Computed values

| crystal | symmetry | theory | average nearest-neighbor distance at the 10-coordinate Zn site [Å] |
|---|---|---|---|
| monoclinic ZnGa2Ni6 | C2/m | r2SCAN | 2.483 |